DFT results

According to transition-state theory on optB88-vdW//r2SCAN+rVV10 (no better than guessing on published processes), the initial uptake of tricarbonyl(trimethylenemethane)ruthenium after the inhibitor butylphosphonic acid (100 Pa; a full layer wherever it stays) on bare Ru(0001) versus amorphous SiO2 with 4.1 OH per nm² (precursor at 10 Pa) (remark: r2SCAN+rVV10 missed its lab check on sticking probabilities; first steps on ideal surfaces, not a film's selectivity; one patch of a glass that a learned potential made; the reference surface relaxed to a lower form; the slab has a lower form; this approach missed its lab check on selectivity; uptake on Ru(0001) is rough; uptake on SiO2 may be too high) has a log10 of the ratio of the uptake rate on Ru(0001) to that on SiO2 at 150 °C of -47.8 and a log10 of the ratio of the uptake rate on Ru(0001) to that on SiO2 at 250 °C of -38.6.